PdPt3 in Pm-3m; DFT (PBE); mass per unit volume 18.53 g cm⁻³; average nearest-neighbor distance ⟨d$_{NN}$⟩ 2.798 angstrom; lattice parameter a 3.957 angstrom; average distance from Pt to its 12 nearest neighbors 2.798 angstrom; average distance from Pd to its 12 nearest neighbors 2.798 angstrom
BaPbSn$_{2}$O$_{6}$ in #121, Sc substituting for Sn (ScSn), 1 in every 6 substituted; vdW-DF-C09 (remark: doubtful: it includes the strain energy of another functional's geometry); ΔE$_{sub}$ -4.28 eV
Nb$_{4}$CN$_{2}$ in #139; PET-OMAD-S (machine-learned potential); cell volume per atom 11.9 Å³ per atom
WMoS$_{3}$Te in #156, Sb substituting for W (SbW), 1 in every 4 substituted; DFT (PBEsol); calculated widest DOS gap near the Fermi level E$_{F}$ 0.234 eV; calculated occupied-unoccupied gap 0.000 eV
MoSi2-type Au2Al in I4/mmm; MACE-MPA-0 (machine-learned potential); cell volume per atom 16.9 Å³ per atom
LiZn$_{3}$ in #194, neutral Li monovacancy (VLi), 24-atom supercell; DFT (PBE) (remark: doubtful); density of states N(E) averaged over approximately E$_{F}$ ± 0.4 eV 0.249 states/eV per atom
B4SbAs3 in P-43m; DFT-LDA (remark: doubtful: it includes the strain energy of another functional's geometry); BSb–BAs mixing energy (F$\bar{4}$3m endmembers as reference) 50.37 meV per atom
AlAs3BIn in Imm2, No. 44; DFT (PBEsol); lattice parameter a 3.820 angstrom; lattice constant b 3.846 angstrom; unit-cell parameter c 17.19 angstrom
ordered Hf$_{0.25}$Zr$_{0.75}$O$_{2}$ in #25; DFT (PBE); lattice parameter a 3.610 angstrom; lattice constant b 7.219 angstrom; unit-cell parameter c 5.256 angstrom
CeIr2P2 in P4/nmm, (100) surface, 8.2 Å film; rSCAN (remark: doubtful: it includes the strain energy of another functional's geometry); surface formation energy 1.30 J m-2
ScInO3 in R3c, (11-20) surface, 8.1 Å film; DFT (PBEsol); valence band maximum below the vacuum level 6.62 eV
Mg$_{2}$PCl in #156, neutral Cl monovacancy (VCl), 36-atom supercell; DFT (PBE); total magnetic moment per cell 0.999 Bohr magnetons; largest single-site spin moment (m$_{max}$) 0.048 Bohr magnetons
HfO2 in P42/nmc, (100) surface, 3.6 Å film; revPBE; valence band maximum below the vacuum level 6.16 eV
NaLiNb$_{2}$O$_{6}$ in #146; rSCAN (remark: doubtful: it includes the strain energy of another functional's geometry); ΔE$_{f}$ -2.82 eV atom⁻¹
ordered GaP$_{0.4}$As$_{0.6}$ in #44, (100) face, 7.9 Å thick film; PBEsol+D3 (remark: doubtful: it includes the strain energy of another functional's geometry); surface formation energy 0.93 J m-2
TaWGe$_{2}$Si$_{2}$, slab cut parallel to the (100) plane, thickness: approx. 8 Å, indexing: ordered cell, substitution: Pt for outermost Ge; rev-vdW-DF2; vacuum work function 5.06 eV
W$_{2}$HfMoS$_{4}$Se$_{4}$ in #6; GFN1-xTB (tight binding) (remark: doubtful: it relaxed to a cell whose proportions differ from the given one's by over 8%); K$_{0}$ 52 GPa
MgZn5S3Te3 in Pm, Ga substituting for Zn (site 2 of 5), 1 in 10; PBE+D3(BJ) (remark: doubtful: it includes the strain energy of another functional's geometry); ΔE$_{sub}$ 1.15 eV
Hf2Nb2CN3 in Pm, Bi substituting for Nb (next to 2 C and 4 N), 1 in 8; AM05; density of states N(E) averaged over approximately E$_{F}$ ± 0.4 eV 0.260 states/eV per atom
Ta3AlC2 in P63/mmc, W substituting for Ta (6-fold site), 5.56% W; r2SCAN meta-GGA; lattice parameter a 3.088 angstrom; unit-cell parameter c 19.18 angstrom; average nearest-neighbor distance at the 6-coordinate dopant site 2.201 angstrom; atomic volume change ΔΩ/Ω$_{0}$ -0.321 %
CrSi2 in P6422, (0001) surface, 12.6 Å film; r2SCAN meta-GGA (remark: doubtful); surface formation energy 1.99 J m-2
Ru$_{2}$CoNi in #47, (110) face, 4.2 Å thick film; DFT (PBE); density of states N(E) averaged over approximately E$_{F}$ ± 0.2 eV 1.312 states/eV per atom; spin polarization near E$_{F}$ -6.48 %; largest single-site spin moment (m$_{max}$) 1.248 Bohr magnetons
AgCu$_{2}$Sn, slab cut parallel to the (100) plane, thickness: approx. 9 Å, indexing: ordered cell, substitution: In for outermost Sn; r2SCAN meta-GGA; density of states N(E) averaged over approximately E$_{F}$ ± 0.2 eV 0.379 states/eV per atom
In$_{2}$GaAsSb$_{2}$ in #156, Se substituting for Sb (SeSb) (next to 1 Ga and 3 In), 1 in every 8 substituted; r2SCAN meta-GGA; lattice parameter a 4.440 angstrom; unit-cell parameter c 10.81 angstrom; average nearest-neighbor distance at the 4-coordinate dopant site 2.727 angstrom; atomic volume change ΔΩ/Ω$_{0}$ -0.467 %
Ti in Fm-3m, (110) surface, 5.7 Å film; DFT (PBEsol); vacuum work function 3.43 eV [measured: Ti (P63/mmc): work function 4.45 eV (photoelectric)]
Au$_{2}$CdHfSn$_{2}$ in #160, (11$\bar{2}$0) face, 6.9 Å thick film; PET-OMAD-S (machine-learned potential); surface formation energy 1.08 J m-2
Fe2PtCo in Pmmm, (110) surface, 8.5 Å film; rSCAN (remark: doubtful: it includes the strain energy of another functional's geometry); surface formation energy 1.73 J m-2
TiO$_{2}$(B), (001) face, 12.5 Å thick film; DFT (PBEsol); electron affinity 4.41 eV [measured: TiO2 (rutile, P42/mnm): electron affinity 3.9 eV (approximate)]
PtFeCo$_{3}$Ni$_{3}$ in #99, Cu substituting for Co (CuCo) (next to 4 Co, 4 Fe and 4 Ni), 16.7% Cu doping, -1.5% biaxial strain in the (001) plane; DFT (PBE); lattice parameter a 3.540 angstrom; unit-cell parameter c 7.376 angstrom; average nearest-neighbor distance at the 12-coordinate dopant site 2.521 angstrom; atomic volume change ΔΩ/Ω$_{0}$ 0.175 %
θ-Al2Cu in I4/mcm, (101) surface, 11.3 Å film; SevenNet-l3i5 (machine-learned potential); surface formation energy 1.05 J m-2
Cd$_{5}$HgTe$_{6}$ in #156, neutral Te monovacancy (VTe) (site 1 of 6), 36-atom supercell; HSE06@PBE; calculated widest DOS gap near the Fermi level E$_{F}$ 1.674 eV; calculated occupied-unoccupied gap 1.674 eV
VMo3Te8 in Pm; r2SCAN+rVV10+SOC; calculated band gap 0.00 eV